According to WC, Cd2ZnNAs (P21/m, monoclinic) has a mean density of states in a window of roughly ±0.4 eV centred on E_F of 0.175 states/eV per atom. At the r2SCAN level, a neutral Mo vacancy defect in Ta2Mo (I4/mmm, tetragonal) (27-atom cell) shows a mean density of states in a window of roughly ±0.4 eV centred on E_F of 0.894 states/eV per atom. According to r²SCAN+rVV10, a Pt-on-Ti substitution (site 1 of 2) in D024 TiPd3 (1 in 12) has a mean density of states in a window of roughly ±0.4 eV centred on E_F of 0.380 states/eV per atom. According to HSE06, YB4 (P4/mbm, tetragonal) has a mean density of states in a window of roughly ±0.4 eV centred on E_F of 0.096 states/eV per atom. At the r2SCAN level, TiCu4 (I4/m, tetragonal) shows a mean density of states in a window of roughly ±0.4 eV centred on E_F of 0.517 states/eV per atom. According to HSEsol, a neutral Pd vacancy defect (site 2 of 4) in Nb2Pd9Zn (P4/mmm, tetragonal) (24-atom cell) (remark: doubtful: the average over energy may be far from the value at the Fermi level itself, and can even change the other way) has a mean density of states in a window of roughly ±0.4 eV centred on E_F of 0.375 states/eV per atom. According to LDA, a neutral Ti vacancy defect (next to 6 N) in Ti3CN2 (P4/nmm, tetragonal) (48-atom cell) has a mean density of states in a window of roughly ±0.4 eV centred on E_F of 0.319 states/eV per atom. At the r2SCAN level, a neutral Ir vacancy defect in IrRhCuSi (F-43m, cubic) (32-atom cell) shows a mean density of states in a window of roughly ±0.4 eV centred on E_F of 0.414 states/eV per atom.